crystal  system  method  remark  result
bare Mo(110)  reaction C5H14NSi* → CH2* + C4H12NSi* at a full inhibitor layer of (dimethylamino)trimethylsilane (bound by SiMe3(NMe2) → SiC5H14N* + ½ H2; 2.0 per nm²), 1.54 nm² cell  optB88-vdW//r2SCAN+rVV10  r2SCAN+rVV10 missed its lab check on layers' densities and losses; the products may lie far above their lowest places  ΔE_rxn to the adsorbed products -0.13 eV
a-HfO2 (6.7 OH/nm²)  reaction Hf(NMe2)4 → HfC8H24N4(H)* (in which the surface's O-H bond parts, with what it took from the surface in brackets; Hf(NMe2)4 = tetrakis(dimethylamido)hafnium) at a full inhibitor layer of benzoic acid (bound by PhCOOH + OH* → C7H5O2* + H2O; 5.0 per nm²), less one molecule per cell,, 1.19 nm² cell  HSE06-D3(BJ)//r2SCAN+rVV10  not checked against measurements; one patch of a glass that a learned potential made  E(adsorbed products) − E(separated reactants) -0.18 eV
bare TiN(100)  reaction C6H18NSi2* → CH3* + C5H15NSi2* at a full inhibitor layer of hexamethyldisilazane (bound by SiMe3(NHSiMe3) → Si2C6H18N* + ½ H2; 1.7 per nm²), 1.78 nm² cell  RPBE//r2SCAN+rVV10  r2SCAN+rVV10 missed its lab check on layers' densities and losses; the products may lie far above their lowest places  ΔE_rxn to the adsorbed products 1.38 eV
a-SiO2 (4.1 OH/nm²)  reaction O-H* + NiCp2 → O-Ni(C5H5)* + CpH (NiCp2 = bis(cyclopentadienyl)nickel), 1.45 nm² cell  rev-vdW-DF2//r2SCAN+rVV10  not checked against measurements; its electronic state is in doubt; one patch of a glass that a learned potential made; the reference surface relaxed to a lower form; the slab has a lower form  E(adsorbed products) − E(separated reactants) -0.32 eV; ΔE_des (gaseous product) 0.71 eV
amorphous WO3 with 4.1 OH per nm² (a model of tungsten's native oxide)  reaction O-H* + HfCl4 → O-HfCl3* + HCl at a full inhibitor layer of trimethoxy(propyl)silane (bound by Si(nPr)(OMe)3 + H* → SiC5H13O2* + CH4O; 2.0 per nm²), less one molecule per cell,, 1.46 nm² cell  r2SCAN+rVV10  not checked against measurements; one patch of a glass that a learned potential made; other bonds change too  E(adsorbed products) − E(separated reactants) -0.84 eV; reaction energy from the separated reactants to the separated products -0.40 eV
Ge(100)-(2×1), with one H on each dimer atom  reaction Ge-H* + aniline → Ge-NHPh* + H2, 1.28 nm² cell  rev-vdW-DF2//r2SCAN+rVV10  not checked against measurements  E(adsorbed products) − E(separated reactants) -0.08 eV; reaction energy from the separated reactants to the separated products -0.02 eV; ΔE_des (gaseous product) 0.06 eV
NH2/NH-terminated amorphous Si3N4 (4.3 NH2/nm², 4.3 NH/nm²)  reaction N-H* + NiCp2 → N-Ni(C5H5)* + CpH (NiCp2 = bis(cyclopentadienyl)nickel), 1.16 nm² cell  rev-vdW-DF2//r2SCAN+rVV10  not checked against measurements; its edge-sharing tetrahedra may be unusually reactive; one patch of a glass that a learned potential made; the slab has a lower form  E(adsorbed products) − E(separated reactants) -0.18 eV; reaction energy from the separated reactants to the separated products 0.79 eV; energy of the separated products relative to the separated reactants, with surface annealing 0.65 eV; ΔE_des (gaseous product) 0.97 eV
OH-functionalized 4H-SiC(0001) with one group on each top-layer Si atom  reaction O-H* + Hf(MeCp)2Me(OMe) → O-Hf(MeCp)2Me* + MeOH (Hf(MeCp)2Me(OMe) = methoxo(methyl)bis(methylcyclopentadienyl)hafnium), 0.98 nm² cell  HSE06-D3(BJ)//r2SCAN+rVV10  not checked against measurements; on the hexagonally stacked one of this polytype's two terraces; the gaseous product is hardly bound there  E(adsorbed products) − E(separated reactants) 0.73 eV
bare W(110) surface  reaction Y(MeCp)3 → C18H20Y* + H* (by C-H scission; Y(MeCp)3 = tris(methylcyclopentadienyl)yttrium), 1.13 nm² cell  RPBE//r2SCAN+rVV10  not checked against measurements  reaction energy before product desorption, relative to the separated reactants, with the surface annealed -1.60 eV
bare Cu(111) surface  reaction [C5H7O2]* + HfCp(OMe)3 → OMe* + [C5H7O2]Hf(C5H5)(OMe)2* (HfCp(OMe)3 = (cyclopentadienyl)trimethoxohafnium) at a full inhibitor layer of acetylacetone (enol) (bound by Hacac → C5H7O2* + ½ H2; 2.7 per nm²), 1.48 nm² cell  optB88-vdW//r2SCAN+rVV10  not checked against measurements; a product has no bond to the surface, and might desorb  E(adsorbed products) − E(separated reactants) -1.07 eV
bare Ru(0001) surface  reaction HfCp2Me2 → C12H15Hf* + H* (by C-H scission; HfCp2Me2 = bis(cyclopentadienyl)dimethylhafnium) at a full inhibitor layer of (dimethylamino)trimethylsilane (bound by SiMe3(NMe2) → SiC5H14N* + ½ H2; 1.9 per nm²), less one molecule per cell,, 1.57 nm² cell  rev-vdW-DF2//r2SCAN+rVV10  not checked against measurements; no path to this product was searched; the inhibitors move aside, over an unknown barrier  E(adsorbed products) − E(separated reactants) -2.03 eV
NH2- and H-passivated Si(100)-(2×1) with one of each on every dimer and the NH2 groups lined up on a single side of the row  reaction Mo(CO)6 → MoC6O6(NH2)* (in which the surface's Si-N bond parts, with what it took from the surface in brackets), 1.18 nm² cell  r2SCAN+rVV10  not checked against measurements  reaction energy before product desorption, relative to the separated reactants, with the surface annealed -0.22 eV
GaN(0001), with OH on three in four of the top Ga atoms and H2O on the rest  reaction Ru(tmm)(CO)3 → Ru(tmm)(CO)2* + CO (Ru(tmm)(CO)3 = tricarbonyl(trimethylenemethane)ruthenium), 1.05 nm² cell  ωB97M-V//r2SCAN+rVV10  not checked against measurements; the polar slab has an unscreened field; the slab has a lower form  E(adsorbed products) − E(separated reactants) 0.56 eV; reaction energy from the separated reactants to the separated products 0.70 eV; ΔE_des (gaseous product) 0.14 eV
bare C54-TiSi2(001)  reaction MoO2Cl2 → MoO2Cl* + Cl* at a full inhibitor layer of butylphosphonic acid (bound by BuPO3H2 → PC4H10O3* + H*; 3.8 per nm²), less one molecule per cell,, 1.57 nm² cell  r2SCAN+rVV10  not checked against measurements; the slab has a lower form  E(adsorbed products) − E(separated reactants) -3.58 eV
bare cubic TaN(100), distorted  reaction Ru(chd)(CO)3 → RuC9H8O3* (in which its C bonds to the surface's N; Ru(chd)(CO)3 = tricarbonyl(1,3-cyclohexadiene)ruthenium), 1.54 nm² cell  optB88-vdW//r2SCAN+rVV10  not checked against measurements; a structure isn't fully relaxed; its electronic state is in doubt; the ideal slab's distortion is peculiar to this cell  E(adsorbed products) − E(separated reactants) -2.47 eV
rutile SnO2(110) terminated by 4.7 terminal and 4.7 bridging OH groups per nm²  reaction O-H* + MoF6 → O-MoF5* + HF, 1.29 nm² cell  r2SCAN+rVV10  not checked against measurements; sensitive to the slab's thickness  energy of the separated products relative to the separated reactants, with surface annealing -0.35 eV
bare Pt(111) surface  reaction HfCp(NMe2)3 → Hf(C5H5)(NMe2)2* + NMe2* (HfCp(NMe2)3 = (cyclopentadienyl)tris(dimethylamido)hafnium), 1.07 nm² cell  rev-vdW-DF2//r2SCAN+rVV10  not checked against measurements; its electronic state is in doubt; other bonds change too  E(adsorbed products) − E(separated reactants) -2.54 eV
w-CoO(0001) with a bridging OH density of 5.7 × 10¹⁴ cm⁻² (Co native oxide model)  reaction MoO2Cl2 → MoO2Cl* + Cl* at a full inhibitor layer of acetylacetone (enol) (bound by Hacac + OH* → C5H7O2* + H2O; 2.8 per nm²), 1.40 nm² cell  HSE06-D3(BJ)//r2SCAN+rVV10  not checked against measurements  E(adsorbed products) − E(separated reactants) -2.44 eV
amorphous MoO3 with 4.1 OH per nm² (a model of molybdenum's native oxide)  reaction Mo(C6H6)2 → C12H11Mo* + H* (by C-H scission, and then H2O leaves to the gas, taking the surface's OH with it), 1.46 nm² cell  rev-vdW-DF2//r2SCAN+rVV10  not checked against measurements; a structure isn't fully relaxed; one patch of a glass that a learned potential made; other bonds change too; the path was followed in a higher electronic state  reaction energy before product desorption, relative to the separated reactants, with the surface annealed -1.29 eV; ΔE_des (gaseous product) 0.85 eV
m-ZrO2(-111) hydroxylated with 4.5 bridging OH nm⁻²  reaction O-H* + Ru(cymene)(chd) → O-Ru(chd)(cymene·H)* (Ru(cymene)(chd) = (1,3-cyclohexadiene)(p-cymene)ruthenium), 1.33 nm² cell  optB88-vdW//r2SCAN+rVV10  not checked against measurements  E(adsorbed products) − E(separated reactants) -0.11 eV
Si0.5Ge0.5(100)-(2×1), with one H on each dimer atom  reaction MoO2Cl2 → MoO2Cl2* (in which the surface's Ge-Si bond parts), 1.22 nm² cell  r2SCAN+rVV10  not checked against measurements; a structure isn't fully relaxed; one random arrangement of the alloy  reaction energy before product desorption, relative to the separated reactants, with the surface annealed -1.07 eV
bare Ir(111) surface  reaction C4H9S* → C4H8 + SH* at a full inhibitor layer of butanethiol (bound by BuSH → C4H9S* + ½ H2; 5.7 per nm²), 1.59 nm² cell  optB88-vdW//r2SCAN+rVV10  r2SCAN+rVV10 missed its lab check on layers' densities and losses  ΔE_rxn to the adsorbed products 0.77 eV; reaction energy to the separated products 1.42 eV; ΔE_des (gaseous product) 0.65 eV
hydroxylated hexagonal La2O3(0001) slab with a surface OH concentration of 10.0 nm⁻²  reaction HfCl4 → HfCl3* + Cl* at a full inhibitor layer of butanethiol (bound by BuSH + OH* → C4H9S* + H2O; 5.8 per nm²), 1.20 nm² cell  HSE06-D3(BJ)//r2SCAN+rVV10  not checked against measurements; includes a rearrangement of the surface; other bonds change too; the inhibitors move aside, over an unknown barrier; the slab has a lower form; the surface has many forms, and lower ones may exist  E(adsorbed products) − E(separated reactants) 0.81 eV
model Ru native oxide: disordered RuO2 overlayer on Ru(0001), 3.8 OH per nm²  reaction [C4H9S]* + MoCl5 → Cl* + [C4H9S]MoCl4 at a full inhibitor layer of butanethiol (bound by BuSH + OH* → C4H9S* + H2O; 3.8 per nm²), less one molecule per cell,, 1.57 nm² cell  rev-vdW-DF2//r2SCAN+rVV10  not checked against measurements; its electronic state is in doubt; one patch of a glass that a learned potential made; the reference layer relaxed to a lower form  reaction energy from the separated reactants to the separated products 0.30 eV
clean TiC(100)  reaction RuO4 → RuO3* + O*, 1.21 nm² cell  RPBE//r2SCAN+rVV10  not checked against measurements  E(adsorbed products) − E(separated reactants) -2.86 eV
(3 NH2 + 1 NH3) per 4 top Al atoms on AlN(0001)  reaction N-H* + HfCp(NMe2)3 → N-Hf(C5H5)(NMe2)2* + HNMe2 (HfCp(NMe2)3 = (cyclopentadienyl)tris(dimethylamido)hafnium), 1.00 nm² cell  r2SCAN+rVV10  not checked against measurements; the polar slab has an unscreened field  reaction energy from the separated reactants to the separated products -0.01 eV
bare Rh(111)  reaction MoOCl4 → MoOCl3* + Cl*, 0.99 nm² cell  optB88-vdW//r2SCAN+rVV10  not checked against measurements; its electronic state is in doubt; r2SCAN+rVV10's magnetism here may be an artefact  E(adsorbed products) − E(separated reactants) -3.70 eV
bare a-Al2O3  reaction Ru(tmm)(CO)3 → Ru(tmm)(CO)2* + CO (Ru(tmm)(CO)3 = tricarbonyl(trimethylenemethane)ruthenium) at a full inhibitor layer of (dimethylamino)trimethylsilane (bound by SiMe3(NMe2) → SiC4H12N* + CH3*; 0.9 per nm²), 1.11 nm² cell  r2SCAN+rVV10  not checked against measurements; one patch of a glass that a learned potential made  E(adsorbed products) − E(separated reactants) 0.52 eV